The reaction HfI4 → HfI3* + I* on a-Al₂O₃ (7.2 OH/nm²) (1.11 nm² cell) was studied in r²SCAN+rVV10 (remark: not checked against measurements; one patch of a glass that a learned potential made; other bonds change too; the slab has a lower form), where its reaction energy to the adsorbed products, relative to the separated reactants equals -2.16 eV.